monoclinic TiCoB2 in P21/c by PET-OMat-S (machine-learned potential) → lowest zone-center optical phonon frequency (negative if imaginary) 143.8 cm^-1
hexagonal close-packed Ru, -0.8% biaxial strain in the (0001) plane by r²SCAN → lowest zone-center optical phonon frequency (negative if imaginary) 197.8 cm^-1
tetragonal FeCo8 in I4/mmm by PET-OMat-S (machine-learned potential) → lowest zone-center optical phonon frequency (negative if imaginary) 161.5 cm^-1
tetragonal TiGeSe in P4/nmm by PET-MAD-S 1.6 (machine-learned potential) → lowest zone-center optical phonon frequency (negative if imaginary) 104.6 cm^-1
hexagonal Sc2Mn3Fe in P63/mmc by SevenNet-l3i5 (machine-learned potential) → lowest zone-center optical phonon frequency (negative if imaginary) -50.58 cm^-1
trigonal Zr3TiC2Sn2 in P3m1 by GGA-PBEsol → lowest zone-center optical phonon frequency (negative if imaginary) 67.97 cm^-1
monoclinic C7H10O5 in P21, at 0.5 GPa by PET-MAD-S 1.6+D3(BJ) (machine-learned potential) → lowest zone-center optical phonon frequency (negative if imaginary) 49.39 cm^-1
tetragonal Lu5Cu4Al in P4/mmm by GGA-PBEsol → lowest zone-center optical phonon frequency (negative if imaginary) 41.77 cm^-1
hexagonal Re6CoNi in P-6m2 by MACE-MPA-0 (machine-learned potential) → lowest zone-center optical phonon frequency (negative if imaginary) 37.17 cm^-1
tetragonal YPt2P2 in P4/nmm by SevenNet-l3i5 (machine-learned potential) → lowest zone-center optical phonon frequency (negative if imaginary) -58.90 cm^-1
orthorhombic Co4IrPtNi2Al8 in Fmm2 by MACE-MPA-0 (machine-learned potential) → lowest zone-center optical phonon frequency (negative if imaginary) 73.55 cm^-1
tetragonal AgCu2Al in P4/mmm by MACE-MPA-0 (machine-learned potential) → lowest zone-center optical phonon frequency (negative if imaginary) 91.17 cm^-1